DFT results

| compound | symmetry | case | functional | remark | substitution energy [eV] |
|---|---|---|---|---|---|
| La3Ir7Rh2 | C2/m, monoclinic | palladium on the rhodium site, substituted fraction x = 1/6 | HSE06 | - | -0.18 |
| MgAl2O4 spinel | Fd-3m | Cu substituting for Mg, 1 in 8 | HSE06 | doubtful: it includes the strain energy of another functional's geometry | 4.85 |
| SnGe13C2 | Cm | As substituting for Ge (site 1 of 13), 1 in 39 | HSE06 | doubtful: it includes the strain energy of another functional's geometry | 0.77 |
| YPd6Ga4 | P-6m2 | Hg substituting for Ga (9-fold site), 1 in 12 | PET-OMat-S (machine-learned potential) | - | 2.00 |
| Zr4O | R-3, rhombohedral | chlorine on the oxygen site (site 1 of 2), substituted fraction x = 1/6 | r2SCAN | doubtful: two programs disagree under PBEsol | 4.56 |
| BaAu2Sn | P63/mmc, hexagonal | indium on the tin site, substituted fraction x = 1/8 | MACE-MPA-0 (machine-learned potential) | - | 0.05 |
| Nb5Se4 | I4/m, tetragonal | rhodium on the niobium site (12-fold site), substituted fraction x = 1/15 | r2SCAN | - | 0.48 |
| Ti4SnTe8 | R-3m, rhombohedral | antimony on the tellurium site (4-fold site), substituted fraction x = 1/16 | HSE06 | doubtful: it includes the strain energy of another functional's geometry | 0.63 |
| CaAs2 | Pnma, orthorhombic | silicon on the arsenic site (7-fold site), substituted fraction x = 1/16 | PBEsol | - | 0.81 |
| Y6PdNi | Pmc21, orthorhombic | scandium on the yttrium site (site 2 of 4), substituted fraction x = 1/24 | PBEsol | - | 0.13 |
| YPd5Ga | P4/mmm | Sn substituting for Ga, 1 in 4 | r2SCAN+SOC | - | 0.17 |
| Cd2Zn6S5Te3 | P3m1, trigonal | aluminum on the zinc site (site 5 of 6), substituted fraction x = 1/18 | PBEsol | - | 0.77 |
| LaLuSc2O6 | Imm2, orthorhombic | hafnium on the scandium site, substituted fraction x = 1/6 | PBEsol | - | 1.81 |
| NbMo3S6Se2 | Pm, monoclinic | arsenic on the selenium site (next to 1 Mo and 2 Nb), substituted fraction x = 1/4 | r2SCAN | doubtful: it includes the strain energy of another functional's geometry | 1.75 |
| TiS | P-6m2, hexagonal | chlorine on the sulfur site, substituted fraction x = 1/27 | MS-PBEl | doubtful: it includes the strain energy of another functional's geometry | 1.64 |
| Y6RuIn2 | P31m, trigonal | cadmium on the indium site, substituted fraction x = 1/6 | MACE-MPA-0 (machine-learned potential) | - | 0.54 |